Computed values

formula	symmetry	method	softest optical mode frequency at q = 0 (negative if unstable) [cm-1]
Co5Cu2	Immm, No. 71	SevenNet-0 (machine-learned potential)	63.00